According to rev-vdW-DF2//r²SCAN+rVV10, the reaction Mo(MeCp)(CO)2(NO) → O* + C8H7MoNO2* (Mo(MeCp)(CO)2(NO) = dicarbonyl(methylcyclopentadienyl)(nitrosyl)molybdenum) at a full inhibitor layer of acetylacetone (enol) (bound by Hacac → C5H7O2* + ½ H2; 3.3 per nm²) on bare Mo(110) slab (simulation cell cross-section 1.54 nm²) (remark: not checked against measurements; a spectator ligand has slipped on or left its metal; the inhibitors move aside, over an unknown barrier) has a reaction energy before product desorption, relative to the separated reactants of -0.64 eV. At the optB88-vdW//rev-vdW-DF2 level, the Cl-transfer step from adsorbed SiCl2(CH3)2 to the Cu(111) surface, SiCl2(CH3)2* → SiCl(CH3)2* + Cl* (remark: not checked against measurements) shows a ΔrE for separately adsorbed species of -0.24 eV. At the rev-vdW-DF2 level, RuOF* → RuO* + F* on Ru(0001) already carrying 23.6 × 10¹⁴ B adatoms/cm² (cell cross-section 1.02 nm^2) (remark: this method puts whole depositions too far uphill; a pose with a barely broken bond is lower; an adsorbed state may be short-lived; the surface itself rearranges; the layer rearranges into a lower form than its reference; the layer has a lower arrangement that the search missed; the search may have missed a lower arrangement of the layer) shows a ΔrE for separately adsorbed species of -0.75 eV. According to optB88-vdW//rev-vdW-DF2, splitting of Rh(C2H4)2* into co-products Rh(C2H4)* and C2H4* on the (111) face of rhodium (remark: this method puts whole depositions too far uphill) has a ΔrE for separately adsorbed species of -0.11 eV. According to optB88-vdW//rev-vdW-DF2, SiCl3I* → SiCl3* + I* on C49 TiSi2(021) (Si-terminated, a < c < b setting) (remark: not checked against measurements) has a ΔrE for separately adsorbed species of -1.40 eV. According to r²SCAN+rVV10//rev-vdW-DF2, the reaction WBr5* + Al* → WBr4* + AlBr* on W(110) (remark: this method puts whole depositions too far uphill) has a ΔrE for separately adsorbed species of -0.84 eV. At the r²SCAN on r²SCAN+rVV10 geometries level, the reaction Si-O + HBr → Si-Br + H-O of one molecule with one Si-O bond in Si27C18O45H54 model of organosilicate glass (SiCOH) with a methyl-to-silicon ratio of 2:3 (cleavage of one 1.64 Å bond chosen for a low-lying product, between an attacked Si bonded to 3 O and 1 C and a leaving O bridging 2 Si at an angle of 134°) (remark: the same calculation in r2SCAN+rVV10 missed its lab check on reaction energies; the glass is a bond-switching model) shows an energy of the product minus that of the free molecule plus the empty glass of 0.10 eV. According to r²SCAN+rVV10//rev-vdW-DF2, the reaction Ti(N(CH3)2)* + H* → Ti* + HN(CH3)2* on Al-terminated Al3Ti(110) (remark: this method puts whole depositions too far uphill; the program warned about an electronic state) has a ΔrE for separately adsorbed species of 0.58 eV. According to ωB97M-V//r²SCAN+rVV10, the reaction SiHSiH3(g) + H* → SiH2(SiH3)* (insertion in a surface bond) at a surface Ge atom next to Si on Si(001)-2x1:H (periodic surface cell, 2.36 nm²) (remark: not checked against measurements; a structure isn't fully relaxed) has an E_rxn (product vs. separated reactants) of -2.94 eV. According to ωB97M-V//r²SCAN+rVV10 with a CCSD(T) cluster correction, the reaction O-H* + Si2Cl6 → O-Si(SiCl3)Cl2* + HCl on a-SiO2 with an OH site density of 4.1 sites/nm² (simulation cell cross-section 1.45 nm²) (remark: not checked against measurements; one patch of a glass that a learned potential made; the slab has a lower form) has a reaction energy before product desorption, relative to the separated reactants of -1.00 eV, a reaction energy to the fully separated products, referenced to the separated reactants of -0.68 eV and a product desorption energy of 0.32 eV. At the r²SCAN+rVV10//rev-vdW-DF2 level, the dissociation step CH3NH(a) → CH3(a) + NH(a) on the Si-terminated (10-11) slab of hexagonal MoSi2 (remark: not checked against measurements) shows a ΔrE for separately adsorbed species of -0.37 eV. At the ωB97M-V//r²SCAN+rVV10 level, the reaction N-TaCl4* + NH3 → N-TaCl3(NH2)* + HCl (co-reactant's ligand exchange; following N-H* + TaCl5 → N-TaCl4* + HCl; the grafted Ta is bonded to one N of the surface; one surface proton has also moved) on (0001) surface of β-Si3N4 covered by 6.0 NH2 and 6.0 NH per nm² (periodic surface cell, 1.50 nm²) (remark: not checked against measurements; other bonds change too) shows a reaction energy with both reactants and products at infinite separation of 0.90 eV, a reaction energy from separated reactants to adsorbed products, before desorption of 0.15 eV and an E_des of the gaseous product of 0.75 eV. At the rev-vdW-DF2 level, the reaction cyclo[C(CH3)CH2CH2CH2CH2]* → cyclo[C(CH3)CH2CH2CH2CH]* + H* on Ir(211) (remark: not checked against measurements) shows a ΔrE for separately adsorbed species of -0.98 eV. According to rev-vdW-DF2, the elementary step Al(C2H5)F* → Al(C2H5)* + F* at the Al/Ni-terminated (110) surface of NiAl (remark: this method puts whole depositions too far uphill) has a ΔrE for separately adsorbed species of 0.81 eV. At the rev-vdW-DF2//r²SCAN+rVV10 level, the reaction O-H* + MoCl5 → O-MoCl4* + HCl at a full inhibitor layer of bis(dimethylamino)dimethylsilane (bound by SiMe2(NMe2)2 + H* → SiC4H12N* + C2H7N; 1.4 per nm²) on OH-covered Cu2O(100) (5.6 bridging OH per nm²), a model for native Cu oxide (simulation cell cross-section 1.43 nm²) (remark: not checked against measurements) shows a reaction energy before product desorption, relative to the separated reactants of -1.66 eV and a reaction energy to the fully separated products, referenced to the separated reactants of -1.24 eV. According to rev-vdW-DF2, the reaction tmeda* → CH3N(CH3)CH2CHN(CH3)CH3* + H* on Si-terminated NiSi2(111) (tmeda: tetramethylethylenediamine) (remark: not checked against measurements) has a ΔrE for separately adsorbed species of 0.23 eV. According to rev-vdW-DF2//r²SCAN+rVV10, the reaction [C4H12NSi]* + Ru(tmm)(CO)3 → [C4H12NSi]Ru(tmm)(CO)2* + CO (Ru(tmm)(CO)3 = tricarbonyl(trimethylenemethane)ruthenium) at a full inhibitor layer of bis(dimethylamino)dimethylsilane (bound by SiMe2(NMe2)2 + H* → SiC4H12N* + C2H7N; 1.9 per nm²), less one molecule per cell, on amorphous-like RuO2 layer on Ru(0001) with 3.8 surface OH per nm² (modelling Ru's native oxide) (simulation cell cross-section 1.57 nm²) (remark: not checked against measurements; its electronic state is in doubt; one patch of a glass that a learned potential made; the separated products may be too high) has a reaction energy to the fully separated products, referenced to the separated reactants of 1.12 eV. At the r²SCAN+rVV10 level, the reaction SiH2Cl2 → SiH2Cl* + Cl* on bare Ge(100) slab with buckled Ge–Ge dimers in p(2×2) periodicity (simulation cell cross-section 1.28 nm²) (remark: not checked against measurements) shows a reaction energy before product desorption, relative to the separated reactants of -1.39 eV. At the r²SCAN+rVV10//rev-vdW-DF2 level, BH2OC(CH3)(CHC(CH3)(O))* → BHOC(CH3)(CHC(CH3)(O))* + H* on Co(0001) (remark: not checked against measurements) shows a ΔrE for separately adsorbed species of -0.15 eV. According to r²SCAN+rVV10//rev-vdW-DF2, the elementary step CH2C(O)CHCCH* → CH2CCHCCH* + O* at the Al/Ir-terminated (110) surface of IrAl (remark: not checked against measurements) has a ΔrE for separately adsorbed species of 0.34 eV. At the r²SCAN+rVV10 level, the reaction O-H* + ZrCp(NMe2)3 → O-Zr(C5H5)(NMe2)2* + HNMe2 (first ligand exchange) on amorphous HfO2 surface bearing 6.7 OH groups per nm² (periodic surface cell, 1.19 nm²) (remark: not checked against measurements; one patch of a glass that a learned potential made; other bonds change too) shows a reaction energy with both reactants and products at infinite separation of -1.48 eV, a reaction energy from separated reactants to adsorbed products, before desorption of -2.11 eV and an E_des of the gaseous product of 0.63 eV. According to r²SCAN+rVV10//rev-vdW-DF2, the step Al(Me-amd)(C2H5)_ad → Al(Me-amd)_ad + C2H5_ad on the Al/Co-terminated CoAl(110) slab (Me-amd: N,N'-dimethylacetamidinate) (remark: this method puts whole depositions too far uphill; the slab's lower magnetic state isn't used) has a ΔrE for separately adsorbed species of -0.32 eV. At the r²SCAN+rVV10//rev-vdW-DF2 level, the reaction Al(CH3CH(CH2)CH3)3Cl* + TiCl3* → Al(CH3CH(CH2)CH3)2Cl* + Ti(CH3CH(CH2)CH3)Cl3* on Al-terminated γ-TiAl(110) (remark: this method puts whole depositions too far uphill; the energy of spin polarization is rev-vdW-DF2's; the slab's lower magnetic state isn't used) shows a ΔrE for separately adsorbed species of -0.83 eV. According to rev-vdW-DF2, *SiH2OCH(CH2N(CH3)2)(CH3) → *SiHOCH(CH2N(CH3)2)(CH3) + *H on NiSi(111) (Ni/Si-term.) (remark: not checked against measurements; the surface itself rearranges) has a ΔrE for separately adsorbed species of -0.42 eV.